Calculated properties

When a 3-atom Mg cluster on monolayer MoTe2 (lowest flat-lying form) is calculated with r2SCAN+rVV10, the shortest Mg-Mg internuclear distance in the cluster is 3.07 Å, the shortest bond length to surface Te is 3.06 Å, the total Bader charge of the cluster is 1.53 e, the net spin magnetisation of the cluster by Hirshfeld partitioning is 0.0 μB and the adhesion energy relative to the free cluster frozen in its supported geometry (positive = bound) is 1.57 eV.